Simulation summary

We ran r2SCAN+rVV10 on antipolar orthorhombic (Pbca) ZrO2 with Al on 12.5% of the cation sites and compensating vacancies on 3.12% of the O sites, with the dopants filling adjacent cation planes in turn, normal to the polar phase's a axis (Zr$_{28}$Al$_4$O$_{62}$ cell at its equilibrium lattice parameters) and found that its ECN of Al is 5.1, its average length of bonds to Al is 1.907 Å, its ECN of Zr is 6.7, its average length of bonds to Zr is 2.141 Å, its ECN of O is 3.2 and its average length of bonds to O is 2.103 Å. We ran r2SCAN+rVV10 on NaCl-type Al$_{0.75}$Sc$_{0.25}$N with 4.17% Zn and 4.17% Zr substitution on the cation sublattice (zero external stress, random alloy modelled by one Al$_{32}$Sc$_{12}$Zr$_2$Zn$_2$N$_{48}$ SQS) and found that its ECN of Al is 5.9, its average length of bonds to Al is 2.066 Å, its ECN of Sc is 5.9, its average length of bonds to Sc is 2.163 Å, its ECN of Zn is 5.8 and its average length of bonds to Zn is 2.189 Å.